Computed values

r2SCAN meta-GGA predicts that Ta4SnC2Te (space group P-6m2) has an E_f of -0.34 eV/atom. HSE06+D3 predicts that C2H6Cl5TaTe (space group Cmc2_1) (sheared by +5.4% between the [010] and [001] axes) has a calculated bandgap energy of 2.80 eV. GGA-PBEsol predicts that Mn6PtPd (space group Fm-3m) has an E_f of 0.03 eV/atom. HSE06 hybrid DFT predicts that germanium(IV) oxide (space group Pbca) has a calculated bandgap energy of 4.07 eV. When GeO2 (amorphous) is measured, the optical gap is 5.6 eV (absorption edge, fused glass). DFT-LDA gives Rh2Ni3 (space group Immm) (remark: doubtful: it includes the strain energy of another functional's geometry) an E_f of 0.08 eV/atom. r2SCAN meta-GGA predicts that AgCu8 (space group I4/mmm) has a volume of 12.2 Å³/atom. GGA-PBEsol gives Zn7MgSe7Te (space group P3m1) a volume of 23.5 Å³/atom. HSE06 hybrid DFT predicts that ScBiO4 (space group Cmmm) (under 2 GPa) has an electron effective mass m* of 0.28 m0. BEEF-vdW predicts that Sr2TaNO3 (space group Immm) (at 6 GPa) has a harmonic average of the effective mass of holes over crystal directions of 0.359 m0. N12-SX gives Cu2SiSe3 (space group Cc) (-2.4% biaxial strain in the (010) plane, other dimensions held) a calculated E_g^dir of 1.716 eV. vdW-DF3-opt1 predicts that Cu2CaSiS3Se (space group Cm) has a volume of 20.0 Å³/atom. PET-OMat-S (machine-learned potential) gives Ga2NSb (space group P3m1) (under 15 GPa) (remark: without LO-TO splitting) a maximum zone-center phonon frequency (no LO-TO splitting) of 604 1/cm.